Computed values

GGA-PBEsol predicts that Si substituting for Ge in clinopyroxene CaZnGe2O6 (C2/c) (1 in 8) has a calculated largest spacing between adjacent energy levels near the Fermi level of 2.653 eV and a calculated gap between the highest occupied and lowest unoccupied levels of 2.653 eV.
r²SCAN+rVV10 gives ordered WS$_{0.5}$Se$_{0.5}$Te (P3m1) a calculated largest spacing between adjacent energy levels near the Fermi level of 0.326 eV and a calculated gap between the highest occupied and lowest unoccupied levels of 0.326 eV.
r²SCAN+rVV10 gives a Ni substitutional on Li in Na$_{2}$Li$_{2}$SrP$_{2}$ (R-3m) (sublattice concentration 1/14) a total spin moment per cell of 1 Bohr magnetons and a maximum spin magnetic moment on a single atom of 0.713 Bohr magnetons.
MACE-MPA-0 (machine-learned potential) predicts that LaIr$_{2}$Ge (I4$_{1}$/amd) has a K$_{0}$ of 140 GPa.
r²SCAN+SOC gives a neutral P vacancy (site 2 of 2) in Sr8AsP5 (I-4) (28-atom cell, from the pure elements) (remark: doubtful: it includes the strain energy of another functional's geometry) a formation energy of 0.2 eV.
GGA-PBEsol predicts that ordered In$_{0.5}$Ga$_{0.5}$S (C2/c) has an orientationally averaged effective hole mass (harmonic average) of 0.466 m₀, a Hill shear modulus of 10.95 GPa, a Young's modulus E in the Hill approximation of 28.35 GPa, a Poisson's ratio (Hill) of 0.295 and a longitudinal sound velocity v$_{l}$ (polycrystalline) of 2.913 km/s.
r2SCAN meta-GGA predicts that Pb$_{3}$SnS$_{3}$Se (R3m) has an average volume per atom of 27 A^3/atom.
optB86b-vdW predicts that a neutral In-on-Bi antisite (site 1 of 2) in Ni$_{2}$InBi (P-6m2) (36 atoms per supercell) has a DOS within ~0.4 eV of E$_{F}$ of 0.653 states/eV per atom.
HSE06 hybrid DFT gives the (100) surface of KGdPdO3 (C2/m) (6.3 Å film) a magnetic moment per atom of 1.2 μB/atom.
SOGGA predicts that barium silicide (Cmmm) has a calculated band gap E$_{g}$ of 0.0 eV. In the lab, BaSi2 (Pnma) shows a band gap of 1.3 eV.
HSE12s predicts that a two-dimensional structure of Te$_{2}$As$_{2}$S (R-3m) (1L nanosheet) has a calculated band gap E$_{g}$ of 1.4 eV.
GGA-PBEsol predicts that a neutral missing Bi atom (site 1 of 3) in ScBi$_{3}$S$_{6}$ (P2$_{1}$/m) (supercell size: 40 atoms, reference: pure elements) has a formation energy of 2.4 eV.
HISS predicts that a Si substitutional on Ga in Hf$_{3}$Co$_{3}$Ga (Cmcm) (sublattice concentration 1/6) has a DOS within ~0.4 eV of E$_{F}$ of 0.494 states/eV per atom.
r2SCAN meta-GGA predicts that a Ni substitutional on Mg in magnesium orthogermanate (I4$_{1}$/amd) (sublattice concentration 1/8) has an energy at which optical absorption first reaches 10 per micrometre of 4.415 eV, an optical reflectance for 589 nm light of 8.882 %, a refractive index at 589 nm of 1.849, an extinction coefficient at 589 nm of 0.000, a refractive index at 193 nm of 1.915 and an extinction coefficient at 193 nm of 0.365.
HSE06 hybrid DFT predicts that a Se substitutional on Si in dimagnesium silicate (P-3m1) (sublattice concentration 1/6) has a substitutional energy of 8.6 eV.
HSE12s+SOC gives a (100)-oriented Si$_{4}$CGe$_{3}$ surface (I-42m) (5.2 Å thick) (remark: doubtful: it includes the strain energy of another functional's geometry) an E$_{surf}$ of 1.4 J/m^2.
r²SCAN-L predicts that a neutral missing Pb atom (site 1 of 8) in ordered PbS$_{0.625}$Se$_{0.375}$ (Pm) (supercell size: 32 atoms, reference: pure elements) (remark: doubtful: it includes the strain energy of another functional's geometry) has a formation energy of 2.5 eV.
rev-vdW-DF2 gives a two-dimensional structure of TaPt$_{2}$S$_{3}$Se$_{3}$ (Cm) (2 layers thick) (remark: doubtful) a work function φ of 4.7 eV.
GGA-PBEsol predicts that an As substitutional on P in W$_{3}$P (C2) (sublattice concentration 1/8) has a substitutional energy of 1.7 eV.
BEEF-vdW gives Mg$_{3}$Cu$_{8}$In (P3m1) a DOS within ~0.4 eV of E$_{F}$ of 0.356 states/eV per atom.
HSE06 hybrid DFT gives a (110)-oriented Zr$_{3}$AuC surface (Cmcm) (12.9 Å thick) a work function φ of 3.1 eV.
TASK predicts that a neutral native O interstitial in Sr$_{2}$BiNbO$_{6}$ (R3) (30 atoms per supercell) has an energy at which optical absorption first reaches 10 per micrometre of 3.949 eV, an optical reflectance for 589 nm light of 14.54 %, a refractive index at 589 nm of 2.231, an extinction coefficient at 589 nm of 0.056, a refractive index at 193 nm of 2.211 and an extinction coefficient at 193 nm of 1.001.
HSE12s gives a thin (100)-oriented layer of Ir$_{4}$Al (~9 Å thick ({310} of the parent cubic lattice), outermost Ir replaced by Cu) a work function φ of 4.7 eV.
OFR2 predicts that MgAu5Al (P4/mmm) has a DOS within ~0.4 eV of E$_{F}$ of 0.284 states/eV per atom.
MS0 predicts that the (11-20) surface of MnFe2Ni (P3m1) (7.3 Å film) has a calculated band gap E$_{g}$ of 0.0 eV.
GGA-PBEsol predicts that inverse Heusler Fe$_{2}$CoGe has a stiffness matrix element C12 of 196.7 GPa, a stiffness matrix element C44 of 137.9 GPa, a maximum spin magnetic moment on a single atom of 2.663 Bohr magnetons, a Poisson's ratio (Hill) of 0.329, a longitudinal sound velocity v$_{l}$ (polycrystalline) of 6.155 km/s and a transverse wave speed c$_{T}$ in a polycrystalline solid of 3.110 km/s.
r2SCAN meta-GGA gives a Ge substitutional on Ga (site 2 of 2) in Ga$_{4}$Al$_{3}$Sb$_{7}$ (R3) (sublattice concentration 1/8) a substitutional energy of 1.4 eV.
WC gives a (11-20)-oriented ordered In$_{0.6}$Al$_{0.4}$Sb surface (R3m) (4.5 Å thick) a conduction band minimum below the vacuum level of 3.6 eV.
GGA-PBEsol gives Zn$_{2}$GaPN$_{4}$ (Pmn2$_{1}$) an orientationally averaged effective hole mass (harmonic average) of 1.042 m₀, a Hill shear modulus of 102.1 GPa, a Young's modulus E in the Hill approximation of 260.5 GPa, a maximum zone-centre vibrational frequency of the computational cell of 901.1 cm-1, a Poisson's ratio (Hill) of 0.275 and a longitudinal sound velocity v$_{l}$ (polycrystalline) of 7.638 km/s.
DFT-LDA gives a neutral Zr-on-Ti antisite in a sheet of ordered Zr$_{0.25}$Ti$_{0.75}$Se$_{2}$ (36 atoms per supercell) (remark: doubtful: the k-points may have missed a band edge, or a crossing of bands) a VBM depth below vacuum of 5.5 eV.
HSE06 hybrid DFT predicts that a (110)-oriented KVCl$_{6}$ surface (F-43m) (17.0 Å thick) has a calculated minimum direct energy gap of 1.982 eV.
GGA-PBEsol gives Ag$_{2}$AsS$_{3}$ (Imm2) (remark: doubtful) a DOS within ~0.2 eV of E$_{F}$ of 0.406 states/eV per atom.